Compound	Symmetry	System	Method	Remark	Calculated minimum direct G0W0 band gap without excitonic effects [eV]
K11In(PO4)4	P1	-	G0W0 from r2SCAN	-	6.45
Er1 F3 O3 Rb2 Se1	R3m, #160	gap: G0W0	G0W0 from r2SCAN	4f levels left out	8.06
Er2 F9 I1 Na1 O3 Rb3	R3m, #160	gap: G0W0	G0W0 from r2SCAN	4f levels left out	8.45
Ag1 Na5 O18 P6	P1, #1	gap: G0W0	G0W0 from r2SCAN	-	7.04
Ag1 Al1 Mg2 S4	I-42m, #121	-	G0W0 from r2SCAN	-	4.33
O8 Pd1 Re2	C2221, #20	-	derived from G0W0 from r2SCAN	-	3.17